DFT results

crystal & space group & system & functional & surface energy [J/m²] \\
\hline
Sr5Pd2In & I4/mcm & (110) surface, ending in half a plane of Sr4Pd2 over Pd & r2SCAN & 0.64 \\
HfTi5C5 & C2/m & (0 1 0) slab, HfTi5C5 termination above HfTi5C5 & r2SCAN & 1.72 \\
Na4SnO4 & P-1 & (010) surface, ending in O over O and 2 Na & r2SCAN & 0.71 \\
C18H12Lu2O14 & P-1 & (1 1 0) slab, a half-occupied layer of H2O2 termination above H, a half-occupied layer of H2O2 and 2 C & r2SCAN+rVV10 & 0.39 \\
Co5Ni4 & I4/mmm & (110) surface, ending in CoNi2 over 3 Co & r2SCAN & 2.47 \\
hexagonal WSi2 & P6222 & (10-11) surface, ending in half a plane of Si over Si & r2SCAN & 2.04 \\
BaTe2 (barium ditelluride) & I4/mcm & (1 1 2) slab, Te termination above Ba2Te2 & r2SCAN+rVV10 & 0.49 \\
Ta3Ga2 & P4/mbm & (1 1 0) slab, a half-occupied layer of Ta2Ga2 termination above Ga & r2SCAN & 2.83 \\
YbPb & P4/mmm & (0 0 1) slab, a half-occupied layer of Yb termination above Pb & r2SCAN & 1.01 \\
NbV2O7 & Pa-3 & (1 0 0) slab, O termination above V & r2SCAN & 0.56 \\
TcSbO2F8 & P21/c & (0 0 1) slab, a half-occupied layer of F termination above a half-occupied layer of F, O, F and TcF2 & r2SCAN+rVV10 & 0.14 \\
Sr2Ca2As2O & I4/mmm & (0 0 1) slab, Sr termination above As & r2SCAN+rVV10 & 0.61 \\
NaCl-type scandium monoarsenide & - & (1 0 0) slab, ScAs termination above ScAs & r2SCAN & 0.74 \\
hexagonal palladium monotelluride & - & (0001) slab, a half-occupied layer of Te termination above Pd & r2SCAN & 0.58 \\
RbSm(CO3)2 & C2/c & (1 1 -1) slab, SmCO3 termination above O & r2SCAN & 0.65 \\
TmBi2O4Cl & P4/mmm & (1 0 2) slab, O termination above O and Bi & r2SCAN & 0.61 \\
AgIn3P2Te2 & P-4m2 & (0 0 1) slab, a half-occupied layer of Ag termination above Te & r2SCAN+rVV10 & 0.34 \\
Mg3WN4 & Pmn21 & (0 1 0) slab, Mg2N2 termination above MgWN & r2SCAN & 1.23 \\
Zr5AlPb3 & P63/mcm & (10-10) slab, Pb termination above Zr & r2SCAN & 1.26 \\
C12H8N4S4Zn & C2/c & (010) surface, ending in 2 S (out of C2H2S2) over 2 C (out of C2H2), 2 N (out of ZnN2), 2 S, Zn (out of ZnN2), 2 H, 2 H (out of C2H2), 2 C, 2 C, 2 N, 2 C, C2H2 (out of C2H2S2) and 2 H & r2SCAN+rVV10 & 0.17 \\
SrZn2F6 & C2/m & (0 1 0) slab, SrZn2F6 termination above SrZn2F6 & r2SCAN & 0.53 \\
Nb3As & P42/n & (1 1 0) slab, Nb termination above Nb and Nb & r2SCAN & 1.66 \\
MgCdTe2 & Pmc21 & (1 1 0) slab, MgCdTe2 termination above MgCdTe2 & r2SCAN+rVV10 & 0.38 \\
VCoB3 & Cmcm & (0 0 1) slab, VCoB3 termination above VCoB3 & r2SCAN & 3.47 \\